DFT results

non-crystalline InGaZnO4 formed by cooling at 3 kelvin per picosecond, In atom (bonded to 5 O; 3.11 Å from the defect) at interstitial H (charge -1; as H on metal; nearest metals Zn at 1.6 Å, Zn at 1.8 Å, Ga at 2.8 Å, Ga at 3.0 Å and In at 3.1 Å) by LAK on r2SCAN geometries (remark: such values missed their lab check, which had only other elements; a learned potential made the glass; usually not the lowest form at this charge; the sign means little, as η is near 1) → quadrupole coupling C_Q of ¹¹⁵In -218 MHz